DFT results

Calculations on a surface Ir atom (bonded to 9 Ir, and to C of the adsorbate; 0.1 Å above the adsorbate-free surface's top heavy atom; one of 2 alike) beside intact adsorbed CpH on bare Ir(111) (coverage 0.98 per nm²) with r²SCAN on r²SCAN+rVV10 geometries yield a Bader charge on Ir in the ground state of 0.06 e and a Bader charge of Ir with the core hole (hole charge included) of -0.12 e.